First-principles data

r2SCAN run on Li2Dy2ZrS6 (space group C2/m) finished: hole effective mass at 5 degrees from the direction perpendicular to the ab plane = 0.49 m_e, valence-band hole effective mass at an angle of 5° to a = 2.1 m_e, b-axis hole effective mass = 2.1 m_e
r2SCAN+rVV10 run on C19H13ClN2 (space group P-1) finished: mh* at 20° from [111] = 10 m_e, valence-band hole effective mass at an angle of 22° to a = 16 m_e, mh* at 8° from [01−1] = 30 m_e
r2SCAN+rVV10 run on Na6Ge2Se7 (space group C2/c) finished: mh* at 19° from [10−1] = 1.1 m_e, mh* at 10° from [101] = 10 m_e, b-axis hole effective mass = 10 m_e
r2SCAN run on YAlS3 (space group Pnma) finished: b-axis hole effective mass = 0.49 m_e, hole effective mass along [100] = 1.4 m_e, mh* along c = 1.7 m_e
r2SCAN run on ZrSnO4 (space group C2/c) finished: valence-band hole effective mass at an angle of 17° to the reciprocal axis a* = 2.0 m_e, b-axis hole effective mass = 3.2 m_e, hole eff. mass (17° from c) = 5.8 m_e
r2SCAN+rVV10 run on EuSn3I8 (space group R-3m) finished: effective hole mass parallel to the ab plane = 9.8 m_e
r2SCAN+rVV10 run on RbNa2AgBr4 (space group Cmcm) finished: mh* along c = 1.2 m_e, hole effective mass along [100] = 2.5 m_e, b-axis hole effective mass = 30 m_e
r2SCAN+rVV10 run on Rb2CuHCl6 (space group I4/mmm) finished: effective hole mass parallel to the ab plane = 2.2 m_e, mh* along c = 1.8 m_e
r2SCAN+rVV10 run on TlZrPS5 (space group P-1) finished: mh* at 21° from [1−1−1] = 0.94 m_e, mh* at 15° from [111] = 2.7 m_e, mh* at 13° from [01−1] = 6.3 m_e
r2SCAN+rVV10 run on C8H8OS2 (space group P-1) finished: hole eff. mass (21° from c) = 3.7 m_e, mh* at 23° from [01−1] = 4.3 m_e, valence-band hole effective mass at an angle of 12° to the reciprocal axis a* = 8.3 m_e
r2SCAN+rVV10 run on Zr3Sn2Se8 (space group C2/m) finished: hole eff. mass (8° from c) = 0.31 m_e, valence-band hole effective mass at an angle of 8° to the reciprocal axis a* = 0.45 m_e, b-axis hole effective mass = 0.93 m_e
r2SCAN run on Dy2GeO5 (space group C2/c) finished: mh* along c = 1.5 m_e, b-axis hole effective mass = 11 m_e